Calculated properties

Q: What does DD-PBE0 on HSE06 geometries give for a vacancy of C next to a vacancy of Si in 3C-SiC [F-43m] (3C polytype, charge -1, spin 1/2, about Cs symmetry, nucleus: C with 3 Si at 1.83 Å, with the most spin)?
A: The ¹³C isotropic hyperfine parameter a_iso is 124 MHz, the b(¹³C) (where A∥ = a + 2b) is 54.6 MHz and the spin density integrated over the atom's Voronoi cell is 0.626 electrons.

Q: What does r²SCAN on r²SCAN+rVV10 geometries give for a C atom (bonded to 3 H and C; 3.6 Å above the adsorbate-free surface's top heavy atom) of intact adsorbed AlEt3 on bare (010) surface of NiSi (space group Pnma, b < a and b < c) (surface coverage 0.89 nm⁻²) (remark: the thin slab distorts; the surface is metastable, as it has a lower form; at best metastable, as a reacted form is lower)?
A: The ground-state Bader charge of C is 0.11 e, the q_Bader(C) with the core hole (hole charge included) is -1.06 e and the Bader electrons gained by the adsorbate upon core-hole creation (overestimates the charge transfer) is 0.35.

Q: What does DLPNO-CCSD(T)/CBS//B3LYP-D4 plus ωB97M-V/SMD solvation give for OH⁻ attack on cluster-modeled low-k organosilicate (Si(OSiH₃)₂(CH₃)-OSiH₃) in water with Si-O bond rupture (3 additional explicit water molecules, 1 M etchant, associative mechanism) (remark: this method missed its lab check)?
A: The effective activation Gibbs energy at 25 °C (maximum rise above the lowest preceding minimum, reactants included) is 64.3 kJ/mol and the log10(k_Eyring/s⁻¹) per bond at 25 °C with 1 mol/L etchant is 1.5.

Task: estimate the r²SCAN+rVV10 result for Te-doped polar orthorhombic Hf₀.₅Zr₀.₅O₂ (Pca2₁) with Te on 12.5% of cation sites (0 GPa, Hf₁₄Zr₁₄Te₄O₆₄ quasirandom supercell, single configuration, single domain, 1-axis on the long axis, 3-axis on the polarization vector as defined from cubic fluorite) (remark: not checked against measurements).
Answer: 31 component of the piezoelectric strain tensor d -3.5 pm/V, 32 component of the piezoelectric strain tensor d -1.3 pm/V, 15 component of the piezoelectric strain tensor d -4.4 pm/V and 24 component of the piezoelectric strain tensor d 7.5 pm/V